Crystal  Space group  Case  Method  Remark  Result
CdHgZnTe3  Imm2  -  r2SCAN  -  reciprocal of the direction-averaged inverse hole effective mass 0.145 m0
orthorhombic Al3As2Sb(100) slab  No. 44  4.1 Å film  HSE06@PBE  -  E_vac − E_VBM 5.84 eV
cobalt disilicide (CoSi2)  -  (110) surface slab, about 8 Å thick, with Ti for the outermost Si  PBEsol  -  average distance from each atom to its closest neighbor 2.297 Å; thickness d from the bottommost to the topmost atom 6.115 Å; minimum distance d_min from a substitution site to any atom in the rest of the slab 2.304 Å
TaMo2ReS8  Pmm2  neutral Re interstitial, 24-atom cell, from the pure elements  r2SCAN  doubtful: it includes the strain energy of another functional's geometry  formation enthalpy 4.54 eV